Simulation summary

formula, space group, case, functional, remark, me* [m0]
silver molybdenum telluride Ag2MoTe4, I-42m, -, rev-vdW-DF2, doubtful: the gap is so narrow that the bands may be inverted, 0.48
CClN, I4mm, at 4.5 GPa, DFT-LDA, -, 1.13
PNO, I2_12_12_1, -, r²SCAN, -, 0.71
C7H5Br2NO2, P-1, at 1 gigapascals, r2SCAN+D3(BJ)-ATM, doubtful, 5.22
lead beryllium zinc telluride PbBeZn2Te4, P3m1, -, GGA-PBEsol, -, 0.66
GeSn3S7Se, R3m, on the lattice of HfSn3S7Se, GGA-PBEsol, -, 0.43
Li5AsO5, C2/m, -, HSE, -, 0.59
C5H12O4, I-4, at 6 gigapascals, rVV10, -, 0.81
indium gallium aluminum arsenide InGa2Al3As6, P3m1, -0.8% uniaxial deformation along [11-20], AK13, -, 0.20
rubidium potassium silver phosphide RbKAgP, P2_1/m, -, HSE, -, 0.41
Ag2LaSbTe3S, Pm, cell parameters taken from Na2LaSbTe3S, AM05, doubtful, 0.32
ordered Sr0.5Ca0.5F2, P4/mmm, "biaxial ε∥ = -2%, (001) plane", GGA-PBEsol, -, 0.57
ordered WSe1.25Te0.75, Cm, -, DFT-LDA, doubtful, 0.50
CsSrCaO6Cl, R3, -, DFT-LDA, -, 0.63
CH4N2S, P21/c, at 8 GPa, DFT-LDA, -, 0.99
rhombohedral boron nitride, -, at 4.5 gigapascals, rVV10, -, 0.48
silver gallium ditelluride, I-42d, -, HSE, -, 0.10
strontium bismuth sulfide Sr3Bi2S6, R-3m, -, r2SCAN+D3(BJ), -, 0.40
As2SSe2, C2/m, at 0.5 gigapascals, DFT-LDA, -, 0.14
ordered CdPbSSe0.5Te0.5, Amm2, cell parameters taken from Cd2Hg2S2SeTe, r²SCAN, -, 0.31
TlSiP, R3m, -, HSEsol, -, 0.06
Ba5Sb2OSe, P4/mmm, -, r²SCAN, -, 0.27
Zr3Si5C8, P3m1, -, MGGAC, -, 0.94
ZrTiGe2O8, I-4, +1.2% biaxial strain in the (001) plane, r²SCAN, doubtful, 8.19
C4H10Cl2N10Zn, C2/c, +2.4% biaxial strain in the (001) plane, HSE06+D3, doubtful: two programs disagree under rVV10, 7.82
C4H8N10O8, P-1, "biaxial ε∥ = -0.8%, (010) plane", r2SCAN+rVV10, doubtful, 4.28
B3P2As, P3m1, -, TASK, -, 0.29
Zn4O3S, I-42m, -1.6% uniaxial deformation along [110], r²SCAN, -, 0.18
NaHSe, P21/m, +1.5% shear strain between [001] and [010], HSE, -, 0.28
ordered LiGaS1.5Te0.5, C2, -, HSE, -, 0.34
K2NiF4-type dicalcium germanate, I4/mmm, "biaxial ε∥ = +0.75%, (100) plane", DFT-LDA, -, 0.42
ytterbium yttrium oxide YbYO4, Cm, -, HSE, -, 1.01